Computed values

* interstitial hydrogen near the interface between amorphous SiO2 and monolayer MoS2, 0.4 Å deep on the ML MoS2 side of interface 1, +1 charge state bonded to 1 O, -1 charge state bonded to 1 S: HISS (remark: one site in one model; its depth differs with its charge; the same calculation in HSE06 missed its lab check) effective correlation energy U_eff at charge state 0 0.32 eV